DFT results

Q: What does HSE give for a substitutional chlorine impurity at the oxygen site (Cl_O) (site 2 of 2) in hexagonal BaFeO3 (1 in 18) (remark: doubtful: the cells may differ in a second way, such as a distortion that only some of them made, so their differences needn't come from the stated change)?
A: The density of states within about 0.4 eV of the Fermi level is 0.000 states/eV per atom, the net spin moment of the cell is 19 μB and the largest spin moment on one atom is 3.992 μB.

Q: What does r2SCAN+D3(BJ) give for Nb3 Re1 Se8 (space group Cm, monoclinic) (remark: doubtful)?
A: The net moment is 0.13 μB per atom.